First-principles data

trigonal Sr<sub>2</sub>CdO<sub>3</sub> [P-3m1, #164] / HSE06 / volume: 15.5 Å³ per atom
tetragonal Y<sub>2</sub>Sc<sub>4</sub>Ge<sub>3</sub>O<sub>2</sub> [I4/mmm, #139] / r2SCAN / formation energy: -1.85 eV per atom
cubic Mo<sub>6</sub>IrPt [Pm-3, #200], neutral v<sub>Ir</sub> center, 32-atom cell / r2SCAN / mean outward shift of the defect site's first shell of neighbours: -0.072 Å / largest shift of a host atom: 0.073 Å
tetragonal Au<sub>2</sub>Ag [I4/mmm, #139], Pt<sub>Ag</sub> center, 1 in 9 / mBEEF (remark: doubtful: it includes the strain energy of another functional's geometry) / substitution energy: 0.17 eV
Pb<sub>2</sub>RuBiO<sub>6</sub>, film, in (001) orientation,, about 8 Å thick (on the ordered crystal's own axes), with Sr for the outermost Pb / HISS / net magnetic moment: 0.30 μB per atom
trigonal Y<sub>2</sub>ScAg<sub>3</sub>S<sub>6</sub> [P31m, #157] / WC (remark: doubtful) / hole mass (harmonic mean over directions): 0.515 m_e
CoNi2 [P-3m1], (0001) surface, 12.0 Å film / rVV10 / work function: 5.16 eV
trigonal Zr<sub>3</sub>Pt<sub>2</sub>AuAl<sub>3</sub> [P31m, #157], Fe<sub>Pt</sub> center, 1 in 6 / PBEsol / density of states within about 0.4 eV of the Fermi level: 0.474 states/eV per atom
wurtzite-derived Mg<sub>2</sub>SbN<sub>3</sub> [Cmc2<sub>1</sub>, #36], (100) face, 10.3 Å film / r2SCAN / calculated smallest direct gap: 1.997 eV
monoclinic ordered Al<sub>0.5</sub>Ga<sub>3.5</sub>C<sub>3</sub> [Pm, #6] / PBEsol (remark: doubtful: it relaxed to a cell whose proportions differ from the given one's by over 8%) / hole mass (harmonic mean over directions): 0.416 m_e / median energy of the optical transitions: 4.630 eV / energy of mixing from Al4C3 and Ga4C3 in the R-3m structure: 6.660 meV/atom
CaF2-type NiSi<sub>2</sub>, Mn<sub>Si</sub> center, 1 in 16 / PBEsol+SOC / density of states within about 0.4 eV of the Fermi level: 0.295 states/eV per atom / net spin moment of the cell: 3.991 μB / largest spin moment on one atom: 3.297 μB / largest orbital moment on one atom, in size: 0.016 μB
tetragonal Hf<sub>4</sub>MoPd<sub>3</sub> [P4/mmm, #123], (110) face, 9.2 Å film / r2SCAN / work function: 4.05 eV
tetragonal ZrSnO<sub>4</sub> [I4<sub>1</sub>/a, #88] / HSE06 / formation energy: -2.56 eV per atom
BaCo2Si2 [I4/mmm] / MACE-MPA-0 (machine-learned potential) / bulk modulus: 80 GPa
AlAsSiS, Ga<sub>Al</sub> center in a sheet, 1 in 12 / HSE06 (remark: doubtful) / ionization potential: 6.23 eV
TaMo, film, in (001) orientation,, about 11 Å thick ({110} on the underlying cubic axes), with Nb for the outermost Ta / PBEsol / density of states within about 0.2 eV of the Fermi level: 0.761 states/eV per atom